Rb6H4ClF (space group No. 12), on the lattice of K6H4ClF by HSE06 (remark: doubtful) → directional harmonic mean hole mass ⟨1/mh*⟩⁻¹ 1.665 m_0